We ran HSE06 on cubic FeMg2H6 in Fm-3m, #225 and found that its calculated band gap Eg is 4.24 eV.

When wurtzite AlN in P6_3mc, #186 ((0001) plane strained biaxially by +1%) is calculated with PBEsol, the (0001) out-of-plane strain is -0.613 %.